According to revTPSS, PdTiSi2 (space group P21/m) has a density of states within about 0.4 eV of the Fermi level of 0.421 states/eV per atom.
At the r2SCAN level, a neutral Co vacancy in TiCoSi (space group P31m) (27-atom cell) shows a density of states within about 0.4 eV of the Fermi level of 0.623 states/eV per atom.
At the r2SCAN level, Ni replacing Ru (Ni_{Ru}) (site 2 of 4) in CoRu (space group P3m1) (6.25% Ni) shows a density of states within about 0.4 eV of the Fermi level of 1.053 states/eV per atom, a spin polarisation near the Fermi level of -8.68 %, a net spin moment of the cell of 27.16 μB and a largest spin moment on one atom of 1.930 μB.
At the r2SCAN level, P replacing Ge (P_{Ge}) (site 9 of 12) in Ge3C (space group R3m) (2.78% P) shows a density of states within about 0.4 eV of the Fermi level of 0.137 states/eV per atom.
At the PBE+D3(BJ) level, ZrTiSe2Te2 (space group P2/m) (under -0.8% of biaxial strain in the (001) plane (on the ordered crystal's own axes)) shows a density of states within about 0.4 eV of the Fermi level of 0.349 states/eV per atom.
At the TPSS level, Al replacing Zn (Al_{Zn}) (site 2 of 3) in GaZn5 (space group P-6m2) (20% Al) shows a density of states within about 0.4 eV of the Fermi level of 0.306 states/eV per atom.
At the optB88-vdW level, ZnMg3Se4 (space group Pm-3m) (remark: doubtful) shows a density of states within about 0.4 eV of the Fermi level of 0.067 states/eV per atom.
At the r2SCAN level, Si replacing Al (Si_{Al}) in γ-titanium aluminide (space group P4/mmm) (1 in 16) shows a density of states within about 0.4 eV of the Fermi level of 0.760 states/eV per atom.